Formula & Space group & Functional & E$_{form}$ [eV atom⁻¹] & measured \\
\hline
RbTaWO$_6$ & Imma & r²SCAN & -2.7 & - \\
MnSO$_4$ & I$\bar{4}$2m & r2SCAN+U & -1.8 & MnSO4 (Cmcm): formation enthalpy = -1065.3 kJ/mol (298 K) \\